Computed values

Formula	Space group	Case	Theory	Remark	Result
CaGa2P2	P63/mmc	neutral Ga-on-P antisite, 30-atom cell, from the pure elements	LDA	doubtful: it includes the strain energy of another functional's geometry	defect formation energy 1.90 eV
InGaAlAs₃	P3m1, no. 156	(112̄0) surface plane, thickness t = 6.2 Å	PBE	-	surface energy σ 0.57 J m⁻²
V₅S₄	I4/m, no. 87	Te(S) defect, site fraction 1/12	PBEsol	-	electronic density of states near the Fermi level (within about 0.4 eV) 0.642 states/eV per atom
KNi₂Se₂	I4/mmm, no. 139	Ni(Se)⁰ defect, pure-element reservoirs, 25-atom supercell	PBEsol	-	defect formation energy 3.39 eV